DFT results

Task: estimate the r2SCAN result for anatase titanium(IV) oxide (I4$_1$/amd) ((100) plane strained biaxially by -1%).
Answer: lowest optical phonon at the zone centre (negative if imaginary) 131.0 cm⁻¹

Task: estimate the PBE+D3(BJ) result for tetragonal Si$_2$CGe (P$\bar{4}$m2).
Answer: formation energy 0.31 eV per atom

Q: What does PBE+D3(BJ) give for monoclinic Hf$_3$VS$_8$ (P2/m) (-2% uniaxial deformation along [010])?
A: The volume is 20.1 Å³ per atom.

Task: estimate the PBEsol result for monoclinic aluminum orthotantalate (C2/m) ((001) plane strained biaxially by -2%).
Answer: mean electron effective mass 1.12 electron masses